Simulation summary

When rhombohedral Zn2LaBiO6 in R-3 is calculated with r²SCAN, the electron effective mass m* is 0.49 m_e.
We ran HSE06+D3 on rhombohedral CBrAs in R3m (biaxially strained by -1.5% in the (0001) plane) and found that its electron effective mass m* is 1.14 m_e.
When rhombohedral Co4P4Se3S in R3 (in the unit cell of Rh4P4Se3S) is calculated with SCAN (remark: doubtful), the electron effective mass m* is 2.48 m_e.
We ran HSE12s on an isolated sheet of Mo2S2SeTe (biaxially strained in plane by +1.6%) and found that its electron effective mass m* is 0.42 m_e.
When orthorhombic LaTaO4 in Pbca (+2.4% (001) biaxial strain, out-of-plane dimension fixed) is calculated with rev-vdW-DF2, the electron effective mass m* is 0.80 m_e.
We ran TASK on trigonal ScGe2SbTe5 in P3m1 (P = 1 GPa) and found that its electron effective mass m* is 0.12 m_e.
We ran HSE06 on tetragonal K2GeClBr5 in I4mm and found that its electron effective mass m* is 0.40 m_e.
We ran MS2 on trigonal KRuAlH6 in P312 and found that its electron effective mass m* is 0.92 m_e.
We ran r²SCAN on NaBa4Ta3O12 in Im-3m (+4.5% shear strain between [110] and [001]) (remark: doubtful: the result may have an error that comes from the set-up or the analysis) and found that its electron effective mass m* is 0.83 m_e.
When monoclinic C10H6B2F4N4 in C2/m (P = 2 GPa) is calculated with HISS, the electron effective mass m* is 3.08 m_e.
Measurements on SiO2 (amorphous) find an electron mass of 0.5 m_e (film, tunnelling effective mass, thermally grown thin oxide, Fowler-Nordheim tunnelling). We ran r²SCAN on β-tridymite SiO2 in P63/mmc and found that its electron effective mass m* is 0.60 m_e.
When orthorhombic Al2PAs in Pmn2_1 (-2.4% axial strain in the [010] direction) is calculated with PBEsol, the electron effective mass m* is 0.33 m_e.
We ran mTASK on tetragonal LiCd2ScTe4 in I-42m and found that its electron effective mass m* is 0.52 m_e.
When rhombohedral Ag2InBiI6 in R3 is calculated with r²SCAN (remark: doubtful), the electron effective mass m* is 0.44 m_e.
When monoclinic CsRbCu4Cl4I2 in Pm is calculated with LDA, the electron effective mass m* is 0.34 m_e.
When hexagonal In2SeS in P-6m2 (biaxially strained by -1% in the (0001) plane) is calculated with LDA, the electron effective mass m* is 0.10 m_e.
We ran SCAN+rVV10 on delafossite InAgO2 ([1-100], [11-20] shear strain component = +2.25%) and found that its electron effective mass m* is 0.31 m_e.
When orthorhombic SrHgGeSe4 in Ama2 is calculated with r2SCAN+D3(BJ), the electron effective mass m* is 0.46 m_e.
When monoclinic CuAsO4 in C2/m is calculated with r2SCAN+D4 (remark: doubtful), the electron effective mass m* is 5.09 m_e.
We ran AM05 on monoclinic BaZrSn2O7 in C2 and found that its electron effective mass m* is 0.45 m_e.
We ran r²SCAN on orthorhombic Bi3InS6 in Cmc2_1 and found that its electron effective mass m* is 0.76 m_e.
When β-FeSi2 (biaxially strained by -1.5% in the (100) plane) is calculated with PBEsol (remark: doubtful), the electron effective mass m* is 5.08 m_e.
When rhombohedral HfSn3S7Se in R3m (biaxially strained by -2.4% in the (0001) plane) is calculated with HSE06, the electron effective mass m* is 0.38 m_e.
We ran GLLB-SC on monoclinic GeSi13 in Cm (remark: doubtful) and found that its electron effective mass m* is 0.27 m_e.
We ran HSE06 on monoclinic Y4Ag4Se3STe4 in Pm (remark: doubtful) and found that its electron effective mass m* is 0.58 m_e.
In the lab, InS (orthorhombic, Pnnm) at ambient pressure shows an electron mass of 0.4 m_e. When hexagonal InS in P6_3/mmc (P = 4 GPa) is calculated with rev-vdW-DF2, the electron effective mass m* is 0.13 m_e.
We ran PBEsol on orthorhombic ZnP2 in Pna2_1 (P = 20 GPa) and found that its electron effective mass m* is 0.42 m_e.
When orthorhombic Cs2K4I5Br in Amm2 is calculated with PBEsol+D3(BJ), the electron effective mass m* is 0.36 m_e.
When tetragonal ScZrTaO6 in P4_2nm ([001], [110] shear strain component = +2.25%) is calculated with PBEsol (remark: doubtful), the electron effective mass m* is 1.39 m_e.
Measurements on BaO (phase not stated) find an electron mass of 0.59 m_e (600 K, Hall mobility). We ran r²SCAN on NiAs-type BaO in P6_3/mmc and found that its electron effective mass m* is 0.56 m_e.
When orthorhombic Mg2ZnHgTe4 in Aem2 is calculated with AK13, the electron effective mass m* is 0.34 m_e.
We ran HSE06 on La2TaNbN4O2 in Pm (on the lattice of Y2TaNbN4O2) (remark: doubtful) and found that its electron effective mass m* is 0.75 m_e.